Simulation summary

[r²SCAN+rVV10] Pd3PtTe6Tl2 (P-3m1): rigidity modulus = 19 GPa, E = 49 GPa
[DFT-r2SCAN] FeNiAs6 (Pn-3), (100) surface, no spin: γ_surf = 1.0 J/m2
[DFT-PBEsol] MgHf2Ir4Cd (I41/amd): average volume per atom = 16 Å^3/atom
[DFT-r2SCAN] Sc3GaO6 (R-3): bulk modulus B0 = 190 GPa
[r²SCAN, for the best-conducting or the mean polarisation] Li3Cd (Pm-3m): lowest plasmon energy for the electric field along the most conductive direction or averaged over directions = 8.41 eV
[DFT-r2SCAN] PbBi6O12 (P-1): crystal density = 9.35 g cm⁻³, cohesive energy Ec = 3.81 eV per atom
[DFT-r2SCAN] As4B2GeO11 (C2), (201) surface plane: γ_surf = 0.4 J/m2
[BSE on r²SCAN] CF7N (R3m): X-ray linear dichroism (XLD) at the nitrogen K edge = 18.93 Mb, E_CBM − E_peak for the first N K-edge XANES peak (BSE) = 10 eV
[DFT-r2SCAN] V5Se2S6 (C2/m): rigidity modulus = 48 GPa, E = 118 GPa
[DFT-r2SCAN] C3U2V2 (C2/m), (001) surface plane: vacuum work function = 2.8 eV
[DFT-r2SCAN] Mg7Ga3 (P63mc): crystal density = 3.01 g cm⁻³, signed distance to the hull of all other phases (positive above) = 66 meV atom⁻¹, cohesive energy Ec = 2.13 eV per atom, DOS at the Fermi level = 0.32 per eV per atom
[DFT-HSE06] O12Sb5Y3 (I-43m): theoretical Eg = 4.2 eV
[linear response in r²SCAN] BaLaN4 (C2): electron-phonon coupling strength = 0.47
[Boltzmann equation in r²SCAN+rVV10] ZnCo2Se4 (C2/m): coherence fraction κC/(κP + κC) at 300 K from r2SCAN BTE calculations = 11.00 %, average frequency-normalised phonon linewidth at 300 K (Boltzmann transport, r2SCAN) = 3.70 %
[r²SCAN, quasi-harmonic to first order] Fe2Ni (Cmcm): average linear CTE at 300 K (r2SCAN) = 9.7 ×10⁻⁶ K⁻¹, mean αL (r²SCAN, 300–1000 K) = 10.2 ×10⁻⁶ K⁻¹, r2SCAN-calculated mean Grüneisen constant at 300 K = 1.56, r2SCAN thermal pressure coefficient at 300 K = 5.19 MPa/K
[r²SCAN with the gap of HSE06, with independent particles] Ga11O48Ti2V11 (P1): imaginary part of the film's refractive index at 193 nm = 1.17, Re(ñ) of the film at 193 nm = 2.21